Computed values

compound	space group	case	theory	remark	result
CoNiGeSi	P21	(100) surface, 13.5 Å film	DFT-PBEsol	-	density of states within about 0.2 eV of the Fermi level 0.526 states/eV per atom
TaGeSi	P3212	-	DFT (r2SCAN)	-	density of states within about 0.2 eV of the Fermi level 0.357 states/eV per atom
fcc In	-	-	DFT (LDA)	-	density of states within about 0.2 eV of the Fermi level 0.436 states/eV per atom; mean Fermi velocity 14.24 10⁵ m/s
Ni3Hf	P63/mmc	(0001) surface plane, slab thickness = 8.6 Å	RPBE	doubtful	density of states within about 0.2 eV of the Fermi level 0.623 states/eV per atom
TiGeSi	Fdd2	-	DFT-PBE	-	density of states within about 0.2 eV of the Fermi level 0.358 states/eV per atom
monoclinic CuF2	P21/c	(010) surface plane, slab thickness = 11.6 Å	DFT-PBE	-	density of states within about 0.2 eV of the Fermi level 0.786 states/eV per atom
VHfO4	-	(010) thin film, thickness ≈ 13 Å, indexed as {110} in the underlying tetragonal cell	DFT-PBEsol	-	density of states within about 0.2 eV of the Fermi level 0.513 states/eV per atom; spin polarisation near the Fermi level 100 %; largest spin moment on one atom 0.866 μB
MoTaCN	P-6m2	(11-20) surface plane, slab thickness = 7.2 Å	DFT-PBE	-	density of states within about 0.2 eV of the Fermi level 0.357 states/eV per atom